Calculated properties

compound & space group & method & N(E$_F$) [per eV per atom] \\
\hline
Zn$_8$Au$_3$Pd & P1 & r2SCAN & 0.25 \\